DFT results

MnFe2Pd3 in P4/mmm, on the lattice of MnFe2Co3 by HSE (remark: doubtful: the result may have an error that comes from the set-up or the analysis; without LO-TO splitting) => highest zone-center phonon frequency 346 cm⁻¹
tetragonal TaSi in I41md, fixed TaAs cell by GGA-PBEsol (remark: without LO-TO splitting) => highest zone-center phonon frequency 379 cm⁻¹